Within WC, ZnLiCsTe₂ (space group I4̄m2) is found to have a direction-averaged hole mass mh (harmonic mean) of 0.415 m_e, an isotropic shear modulus μ (Hill approximation) of 14.95 GPa, a modulus of elasticity (Hill average) of 36.87 GPa, an elastic constant C11 of 51.40 GPa and an elastic constant C12 of 8.90 GPa.
Ti₂N₂Se (space group P3̄m1) (on the lattice of Ti2N2S) was studied in DFT-LDA, where its DOS within ~0.2 eV of EF equals 0.130 states/eV per atom.
ScRu2Sb2 (space group I4/mmm) was studied in r2SCAN meta-GGA, where its E_form equals -0.26 eV/atom.
PtFe₅Cr (space group R3m) (on the lattice of CrFe5Ni) was studied in DFT (PBEsol), where its total magnetic moment per atom equals 0.25 μB per atom.
Within DFT (PBEsol), ZrMgTe₂ (space group P6₃/mmc) (remark: doubtful: the gap is so narrow that the bands may be inverted) is found to have a CBM effective mass of 0.60 m_e.
Within r2SCAN+rVV10, an atomically thin sheet of GeBi₂Se₄ (remark: doubtful) is found to have an EA of 4.76 eV.
Ti₃C₂ (space group P3̄m1) was studied in OFR2, where its E_form equals -0.89 eV/atom.
Within HSE03, Ti2Rh2Co2ZnAl (space group Pmmm) (remark: doubtful: it includes the strain energy of another functional's geometry) is found to have a ΔE relative to the P4̄m2 configuration of 8.449 meV atom⁻¹.
TaLaN₂O (space group P3₂21) was studied in AM05, where its direction-averaged hole mass mh (harmonic mean) equals 1.104 m_e and its E − E(Fmmm) equals -25.35 meV atom⁻¹.
AgRuNi2C (space group P4/mmm) (on the lattice of MgRuNi2C) was studied in AM05 (remark: doubtful), where its total magnetic moment per atom equals 0.00 μB per atom.
Within r2SCAN meta-GGA, GaAlAu₂Ti₂ (space group P4̄m2) is found to have a Debye temperature from elastic wave velocities of 320.2 K.
Ga₃LuC₃ (space group Cc) was studied in DFT (PBEsol), where its E_form equals 0.29 eV/atom.
Ga₂Mo₃ (space group P4/mbm) was studied in PET-OMat-S (machine-learned potential) (remark: without LO-TO splitting), where its highest phonon wavenumber at q = 0 (without LO–TO splitting) equals 313 1/cm.
Pt₆Ag₃Ni₂Co (space group Pm) was studied in DFT (PBEsol), where its DOS within ~0.4 eV of EF equals 1.156 states/eV per atom, its spin polarization near EF equals -24.72 % and its max. atomic spin moment ms equals 1.976 μB.
Within PET-OMAD-S (machine-learned potential), CsCl-type AlPd (+1.6% biaxial strain in the (001) plane) is found to have a strain energy per atom of 3.258 meV atom⁻¹ and a half-trace of the in-plane stress tensor (compression negative) of 2.287 GPa.
ZrHfSr₂F₁₂ (space group C222) was studied in TPSS, where its calculated energy gap equals 6.98 eV.
Sc₄Sb₂SiP (space group P3̄m1) was studied in HISS, where its calculated energy gap equals 0.00 eV.
Within MACE-MPA-0 (machine-learned potential), Al₂PAs (space group Pmn2₁) is found to have an isotropic shear modulus μ (Hill approximation) of 36.91 GPa, a modulus of elasticity (Hill average) of 97.02 GPa, a ν (Hill average) of 0.314, an empirical-model Hv of 5.573 GPa, a polycrystalline longitudinal elastic wave velocity vl of 6.737 km/s and a S-wave velocity of the polycrystalline material of 3.506 km/s.
GeSeTe (space group I212121) was studied in GW (G₀W₀@PBEsol), where its calculated smallest direct gap equals 1.787 eV.
Within HSEsol, In₃CuSr (space group I4mm) is found to have a min. optical phonon freq. at Γ (imag. as negative) of 67.46 1/cm.
Within DFT (PBEsol), Fe₃Ge (space group Pm3̄m) (+2% uniaxial strain along [001], other dimensions held) is found to have an average nearest-neighbor distance of 2.534 angstrom, a minimum first-shell distance around Ge of 2.534 angstrom and a longest Ge bond length in the first coordination shell of 2.560 angstrom.
orthorhombic PdSi was studied in HSE12s, where its DOS within ~0.2 eV of EF equals 0.196 states/eV per atom.
Within r2SCAN+rVV10, C15 Fe₂La (space group Fd3̄m) is found to have a DOS within ~0.2 eV of EF of 0.963 states/eV per atom, a spin polarization near EF of -58.04 % and a max. atomic spin moment ms of 2.620 μB.
Within GAM, HfSi4C4Sn (space group Cm) is found to have an E_form of 0.43 eV/atom.